Computed values

When a surface Mo atom (bonded to 10 Mo, and to C of the adsorbate; level with the adsorbate-free surface's top heavy atom; one of 4 alike) beside the adsorbed product of the step AlMe2* → AlMe* + Me* (earlier: AlMe3 monomer dissociates at its bond to Me) on clean Mo(110) (0.89 nm⁻² coverage) is calculated with r2SCAN+rVV10 (remark: the product may have lower forms), the shortest Mo–Mo bond length is 2.65 Å, the maximum bond distance r_max(Mo–Mo) is 3.17 Å and the Mo–C bond length to the adsorbate is 2.36 Å.